Calculated properties

compound; space group; case; functional; remark; substitution energy E_sub [eV]
In₃S₄; P1̄, no. 2; Se_S defect (5-fold site), 1-in-20 replacement; r2SCAN meta-GGA; -; 0.15
ZnSr₂S₃; Pnma, no. 62; Cd_Zn defect, 1-in-8 replacement; DFT-LDA; doubtful: it includes the strain energy of another functional's geometry; 0.60
Ba8AuN2; P-1; O substituting for N, 1 in 6; DFT (PBEsol); -; -3.64
ordered Mg₀.₅Cd₀.₅S₀.₇₅Te₀.₂₅; R3m, no. 160; I_Te defect, 1-in-4 replacement; DFT (PBEsol); doubtful; 0.28
AlTi₃N₂ MAX phase; -; Bi_Ti defect (6-fold site), 1-in-24 replacement; HSE06 hybrid DFT; -; 10.82
CuNb₂Ti; P4mm, no. 99; vanadium on the Ti site, 1-in-8 replacement; HSE06 hybrid DFT; -; 0.42
IrFeTi₂; Fm3̄m, no. 225; Ni_Fe defect, 1-in-8 replacement; r2SCAN meta-GGA; doubtful: it includes the strain energy of another functional's geometry; -0.02
RuBi₂CaO₆; R3, no. 146; Pb_Bi defect (site 1 of 2), 1-in-6 replacement; r2SCAN+rVV10; doubtful: it includes the strain energy of another functional's geometry; -0.45